Simulation summary

| Crystal | Symmetry | System | Functional | Remark | Result |
|---|---|---|---|---|---|
| Pt₆CaB₂ | P3̄1m | - | HSE06 | - | density of states within about 0.4 eV of the Fermi level 0.233 states/eV per atom |
| Zn₂Ni₉Sb | P4/mmm | neutral v_Ni defect (site 2 of 4), periodic cell with 48 atoms | r2SCAN | - | density of states within about 0.4 eV of the Fermi level 0.778 states/eV per atom; spin polarisation near the Fermi level -47.12 %; net spin moment of the cell 11.35 μB; largest spin moment on one atom 0.582 μB |
| InBPAs | Pmm2 | neutral In vacancy, 32-atom cell | r2SCAN | - | density of states within about 0.4 eV of the Fermi level 0.158 states/eV per atom |
| PdZr₂Sb₃ | P4̄m2 | neutral v_Pd defect, periodic cell with 24 atoms | LDA | - | density of states within about 0.4 eV of the Fermi level 0.548 states/eV per atom |
| Cr₂₃C₆ | Fm3̄m | S_C defect, 1 in every 6 substituted | PBEsol | - | density of states within about 0.4 eV of the Fermi level 0.893 states/eV per atom |
| Al₆Cu₃Sr₂ | P31m | neutral Al_Cu defect, periodic cell with 33 atoms | BEEF-vdW | - | density of states within about 0.4 eV of the Fermi level 0.436 states/eV per atom |
| VMo₃Te₈ | Pmm2 | Bi_Te defect (site 2 of 4), 1 in every 16 substituted | LDA | - | density of states within about 0.4 eV of the Fermi level 0.624 states/eV per atom; net spin moment of the cell 0.001 μB; largest spin moment on one atom 0.000 μB |
| MgTaRuCo | F-43m | neutral Co-on-Mg antisite, 32-atom cell | TM | - | density of states within about 0.4 eV of the Fermi level 0.313 states/eV per atom; spin polarisation near the Fermi level 9.73 %; net spin moment of the cell 3.241 μB; largest spin moment on one atom 1.923 μB |
| InMn₄Nb | F4̄3m | Pb_In defect, 1 in every 4 substituted | HSE12 | - | density of states within about 0.4 eV of the Fermi level 0.246 states/eV per atom; spin polarisation near the Fermi level -50.87 %; net spin moment of the cell 55.04 μB; largest spin moment on one atom 3.793 μB |
| ScTe₃ | - | 2D form | HSE06 | - | density of states within about 0.4 eV of the Fermi level 0.201 states/eV per atom |
| Pd₃RhCa₄ | P4/mmm | neutral Rh_Pd defect (site 2 of 3), periodic cell with 32 atoms | HSE06 | - | density of states within about 0.4 eV of the Fermi level 0.313 states/eV per atom |
| GaZn₂Rh | P4/mmm | Cu_Rh defect, 1 in every 8 substituted | HSE06 | - | density of states within about 0.4 eV of the Fermi level 0.283 states/eV per atom |
| Pt₂ScY | P2₁/m | Pd_Pt defect (10-fold site), 1 in every 16 substituted | r2SCAN | - | density of states within about 0.4 eV of the Fermi level 0.511 states/eV per atom |
| Nb₂Ti₂CN₃ | P4mm | P_N defect (site 3 of 3), 1 in every 12 substituted | r2SCAN | - | density of states within about 0.4 eV of the Fermi level 0.450 states/eV per atom |
| InCu₆O₈ | I4/mmm | P_O defect, 1 in every 16 substituted | r2SCAN | - | density of states within about 0.4 eV of the Fermi level 0.400 states/eV per atom |
| BiInRh | F4̄3m | Fe_Rh defect, 1 in every 8 substituted | PBEsol | - | density of states within about 0.4 eV of the Fermi level 0.512 states/eV per atom; spin polarisation near the Fermi level -14.96 %; net spin moment of the cell 1.86 μB; largest spin moment on one atom 2.113 μB |
| Pt₃Yb | Pm3̄m | - | MS1 | - | density of states within about 0.4 eV of the Fermi level 0.731 states/eV per atom |
| Mo3VS6Se2 | P3m1 | neutral S-on-Se antisite (site 1 of 2), 36-atom cell | HSE06+D3(BJ) | - | density of states within about 0.4 eV of the Fermi level 0.054 states/eV per atom; spin polarisation near the Fermi level 23.84 %; net spin moment of the cell 3.094 μB; largest spin moment on one atom 1.124 μB |
| InCuSc | P31m | - | OFR2 | - | density of states within about 0.4 eV of the Fermi level 0.466 states/eV per atom |
| ordered Sr₀.₅Ca₀.₅Pt₄B | P6/mmm | C_B defect, 25% C substitution | PBEsol | - | density of states within about 0.4 eV of the Fermi level 0.495 states/eV per atom |
| Pt7Al | Fm-3m | Ga substituting for Al, 1 in 4 | r2SCAN+SOC | - | density of states within about 0.4 eV of the Fermi level 0.907 states/eV per atom |
| La2Pt2Ge3 | P21/m | Ca substituting for La (9-fold site), 1 in 8 | HSE12s | - | density of states within about 0.4 eV of the Fermi level 0.301 states/eV per atom |
| Ag₃Pd₂Pt | P3̄m1 | Cu_Pd defect (next to 6 Ag and 6 Pd), 25% Cu substitution | r2SCAN+SOC | doubtful | density of states within about 0.4 eV of the Fermi level 0.468 states/eV per atom |
| CuNiRhTa | I4̄m2 | - | TM | - | density of states within about 0.4 eV of the Fermi level 0.457 states/eV per atom |